Calculated properties

At the RPBE on rescaled r²SCAN geometries level, one Br atom captured by the Pt monovacancy in platinum dialuminide [Fm-3m] (remark: not checked against measurements; the lowest interstitial has a host atom off its site, which may take a high barrier to reach; in the undisturbed crystal it would dissolve less, bind to vacancies much more strongly and perhaps move faster) shows a log10 of the vacancy concentration per host atom required to trap 50% of the Br at 100 °C of -30.5, a log10 of the vacancy concentration per host atom required to trap 50% of the Br at 400 °C of -16.8 and a log10 of the vacancy concentration per host atom required to trap 50% of the Br at 800 °C of -10.5.